Simulation summary

LaLuCu2O6 in R32
functional: DFT-r2SCAN
E_form: -2.2 eV/atom

TiRuCo2Si5 in P3m1, no. 156
functional: RPA@r2SCAN
E_form: -0.3 eV/atom

MgIn4Sb4S in R3m, no. 160
functional: DFT-PBEsol
E_form: -0.3 eV/atom

C4H20B4Cl2P2O6 in P-1, no. 2
functional: r2SCAN+D3(BJ)
E_form: -0.8 eV/atom

AlNi5 in Cmmm, no. 65
functional: optPBE-vdW
remark: doubtful: it includes the strain energy of another functional's geometry
E_form: -0.3 eV/atom

SbSO in I4/mmm, no. 139
functional: DFT-HSE06
remark: doubtful: it includes the strain energy of another functional's geometry
E_form: -0.6 eV/atom

Rh2BiAsS2 in P21, no. 4
functional: vdW-DF-C09
remark: doubtful: it includes the strain energy of another functional's geometry
E_form: -0.6 eV/atom

BaIn2SnO6 in R-3
functional: DFT-r2SCAN
E_form: -2.1 eV/atom